gas-phase formation of TaH3I2 and SiH3I from TaH2I3 and SiH4 via ligand exchange
functional: PBE0-D3(BJ)//ωB97X-D3(BJ)
remark: not checked against measurements; the saddle lies below the separated products
298 K activation enthalpy for the singlet channel measured from the separated-reactant asymptote: 64.4 kJ/mol

protolysis reaction SnCl4(g) + (CH3)2NNH2(g) → Sn(CH3N(CH3)NH)Cl3(g) + HCl(g)
functional: r²SCAN-D4//ωB97X-D3(BJ)
remark: the same calculation in ωB97M-V missed its lab check on activation energies; the saddle lies below the separated products
298 K activation enthalpy for the singlet channel measured from the separated-reactant asymptote: 35.2 kJ/mol

protolysis reaction HfI4(g) + (CH3)3CNH2(g) → Hf((CH3)3CNH)I3(g) + HI(g)
functional: PW6B95-D3(BJ)//ωB97X-D3(BJ)
remark: the same calculation in ωB97M-V missed its lab check on activation energies
298 K activation enthalpy for the singlet channel measured from the separated-reactant asymptote: 48.0 kJ/mol

gas-phase formation of IrH4F2 and AlH2F from IrH3F3 and AlH3 via ligand exchange
functional: PW6B95-D3(BJ)//ωB97X-D3(BJ)
remark: not checked against measurements; the saddle lies below the separated products; a species has a lower, rearranged form; strong spin-orbit coupling is left out; a species is a high-lying quartet, not what would really form
activation enthalpy ΔH‡ at 298 K (quartet pathway, relative to isolated reactants): -265.2 kJ/mol

gas-phase abstraction from RhH(CO)4 by atomic chlorine to form Rh(CO)4 and HCl
functional: r²SCAN-D4//ωB97X-D3(BJ)
remark: the same calculation in ωB97M-V missed its lab check on activation energies
activation enthalpy ΔH‡ at 298 K for the doublet pathway from isolated reactants: -77.4 kJ/mol

gas-phase abstraction Rh(cod)Cp + F → Rh(cyclo[CH2CH2CHCHCH2CHCHCH])Cp + HF, cod: 1,5-cyclooctadiene
functional: r²SCAN-D4//ωB97X-D3(BJ)
remark: the same calculation in ωB97M-V missed its lab check on activation energies
activation enthalpy ΔH‡ at 298 K for the doublet pathway from isolated reactants: -159.6 kJ/mol

the gas-phase abstraction Sc(Me-amd)Cp2 + CH3 → Sc(CH3NC(CH3)NCH2)Cp2 + CH4, Me-amd: N,N'-dimethylacetamidinate
functional: r²SCAN-D4//ωB97X-D3(BJ)
remark: the same calculation in ωB97M-V missed its lab check on activation energies
activation enthalpy ΔH‡ at 298 K for the doublet pathway from isolated reactants: 9.8 kJ/mol

gas-phase abstraction Ti(CH3CH(CH3)O)4 + H → Ti(CH3CH(CH2)O)(CH3CH(CH3)O)3 + H2
functional: PW6B95-D3(BJ)//ωB97X-D3(BJ)
remark: the same calculation in ωB97M-V missed its lab check on activation energies
activation enthalpy ΔH‡ at 298 K for the doublet pathway from isolated reactants: 30.1 kJ/mol